Computed values

According to LDA, PbSn2Si3Ge6 in Cm, #8 has a ΔH_f of 0.10 eV per atom.
According to GGA-PBE, titanium aluminide in Pmmm, #47 (remark: doubtful: it includes the strain energy of another functional's geometry) has a ΔH_f of -0.19 eV per atom. Experimentally, TiAl (δ) has a formation enthalpy of -73.9 kJ/mol.
According to GGA-PBEsol, V4ON3 in Pm-3m, #221 (remark: doubtful: it includes the strain energy of another functional's geometry) has a ΔH_f of -1.48 eV per atom.
At the GGA-PBE level, MnKP in P4/nmm, #129 (remark: not the ground state) shows a ΔH_f of -0.45 eV per atom.
According to PET-OMat-S (machine-learned potential), Ti2Ni in Fm-3m, #225 has a ΔH_f of 0.05 eV per atom. As measured, Ti2Ni (cubic, Fd-3m) has a formation enthalpy of -80.8 kJ/mol (298 K).
According to MACE-MPA-0 (machine-learned potential), alpha-silicon nitride in P31c, #159 has a ΔH_f of -1.16 eV per atom. Experimentally, it has a formation enthalpy of -828.9 kJ/mol, or -1.227 eV/atom (α).
At the SCAN level, VZnF5 in C2/c, #15 (remark: doubtful: it includes the strain energy of another functional's geometry) shows a ΔH_f of -2.92 eV per atom.
According to LDA, a nanosheet of Mo2WS6 in Cm, #8 (1-layer) (remark: doubtful: it includes the strain energy of another functional's geometry) has a ΔH_f of -1.03 eV per atom.
At the r2SCAN+SOC level, a nanosheet of GaInSe2 in R3m, #160 (1-layer) (remark: doubtful: it includes the strain energy of another functional's geometry) shows a ΔH_f of -0.64 eV per atom.
At the GGA-PBEsol level, NiPtGe2 in Pmc21, #26 shows a ΔH_f of -0.44 eV per atom.
According to PBE+D3(BJ), In4Se3S in Cm, #8 has a ΔH_f of -0.50 eV per atom.
At the LDA level, NiPdSi2 in P21/m, #11 shows a ΔH_f of -0.60 eV per atom.
According to GGA-PBEsol, Fe4CoPt2Ni in Amm2 has a ΔH_f of -0.08 eV per atom.
At the PBE+D3(BJ) level, Mo2WNbS8 in Pm, #6 shows a ΔH_f of -1.04 eV per atom.
According to LDA, Bi3SbTe6 in Pm (remark: doubtful: it includes the strain energy of another functional's geometry) has a ΔH_f of -0.19 eV per atom.
At the GGA-PBEsol level, Pb3SnSe4 in Pm-3m, #221 shows a ΔH_f of -0.50 eV per atom.
At the r²SCAN level, VNbSnS6 in Cm, #8 (remark: doubtful: it includes the strain energy of another functional's geometry) shows a ΔH_f of -0.86 eV per atom.
According to optB86b-vdW, AlTa in P-6m2, #187 (remark: doubtful: it includes the strain energy of another functional's geometry) has a ΔH_f of -0.17 eV per atom. In experiments on AlTa (phase not stated), the formation enthalpy is -19.2 kcal/mol, or -0.416 eV/atom (298 K).
According to GGA-PBEsol, TiZrSi2 in P21/m, #11 has a ΔH_f of -0.91 eV per atom.
At the PBE+D3(BJ) level, a nanosheet of W2S3Te in Pmn21, #31 (1-layer) shows a ΔH_f of -0.59 eV per atom.
At the SevenNet-0 (machine-learned potential) level, TiZrAl4O10 in Amm2, #38 shows a ΔH_f of -3.07 eV per atom.
At the PBE+D3(BJ) level, W2S3Se in Pmc21, #26 shows a ΔH_f of -0.86 eV per atom.
According to PET-MAD-S 1.6 (machine-learned potential), Zn3Hg2Cd4Mg3S12 in P31m, #157 has a ΔH_f of -0.97 eV per atom.
According to MACE-MPA-0 (machine-learned potential), PdCo6 in C2/m, #12 has a ΔH_f of 0.06 eV per atom.
At the r2SCAN+rVV10 level, ZrGeO4 in I-4m2 (remark: doubtful: it includes the strain energy of another functional's geometry) shows a ΔH_f of -2.72 eV per atom.
At the LDA level, Cd2STe in R3m, #160 shows a ΔH_f of -0.47 eV per atom.
According to MS2, Pb3Ba in R-3m, #166 (remark: doubtful: it includes the strain energy of another functional's geometry) has a ΔH_f of -0.44 eV per atom. Experiment gives it a formation enthalpy of -42 kcal/mol, or -0.455 eV/atom (298 K).
At the GGA-PBEsol level, NbTaLi2O6 in R3, #146 shows a ΔH_f of -2.68 eV per atom.
At the MS2 level, a nanosheet of MoWS2Se2 in Cm, #8 (1-layer) (remark: doubtful: it includes the strain energy of another functional's geometry) shows a ΔH_f of -0.74 eV per atom.
According to r²SCAN, a nanosheet of ReMoS4 in Pmmn, #59 (1-layer) (remark: doubtful: it includes the strain energy of another functional's geometry) has a ΔH_f of -0.67 eV per atom.
According to SevenNet-0 (machine-learned potential), TaSiC2 in P3m1, #156 has a ΔH_f of -0.13 eV per atom.
According to PBE+D3(BJ), a nanosheet of Sn2NBr in Pmn21, #31 (1-layer) has a ΔH_f of -0.23 eV per atom.